Calculations on Mg2SeTe [R-3m] (uniaxial strain ε = -0.5% along [1-100]) with LAK yield a theoretical energy band gap of 0.97 eV.

With DFT-r2SCAN, we obtain for Mg5ZnO6 [P-6m2] a lattice thermal conductivity at 300 K, averaged over x, y and z of 32.38 W/(m·K), a phonon thermal conductivity perpendicular to the c-axis at 300 K of 31.25 W/(m·K), a lattice contribution to the c-axis thermal conductivity at 300 K of 34.66 W/(m·K) and an average κL at 300 K (isotopically pure) of 33.79 W/(m·K).

Calculations on NaCa2AsO [P4/mmm] with SOGGA yield an orientationally averaged effective hole mass (harmonic average) of 0.175 m_0, an arithmetic mean of the Voigt and Reuss shear moduli of 49.30 GPa, a Young's modulus (Voigt–Reuss–Hill average) of 117.2 GPa, an elastic modulus C11 of 137.6 GPa and an elastic modulus C12 of 38.31 GPa.

With DFT-HSE06, we obtain for SnSi3O8 [P3] (remark: doubtful: the cell and its end members may not have kept one structure) a ΔH_mix relative to SiO2 (P6322) and SnO2 (P6322) of 7.825 meV/atom.

Calculations on Ta2Nb2GeSi [P4mm] with DFT-r2SCAN yield an out-of-plane (c-axis) ρλ product of 19.96 10⁻¹⁶ Ω m².

Calculations on Cd3ZnS2Te2 [P3m1] (at 3 GPa) with Stillinger-Weber (force field) yield a V/N of 26.4 Å³/atom.

With DFT-HSE06, we obtain for RbCeS2 [R-3m] (+2.4% uniaxial strain along [1-100], other dimensions held) a maximum site-projected spin moment of 0.985 μB, an energy relative to the unstrained structure of 3.827 meV/atom and an axial stress under uniaxial loading (tensile positive) of 1.875 GPa.

Calculations on Ba4Ge3O10 [I4/mmm] (uniaxial strain ε = +0.75% along [110]) with DFT-HSE06 yield a theoretical energy band gap of 2.06 eV.